When monoclinic Ga2ScBP4 in Pm, No. 6 (at 8 GPa) is calculated with PBE0, the calculated lowest direct bandgap is 2.195 eV.

When monoclinic Sn2ScNaO6 in C2/m, No. 12 is calculated with MACE-MPA-0 (machine-learned potential), the formation energy per atom is -2.15 eV per atom.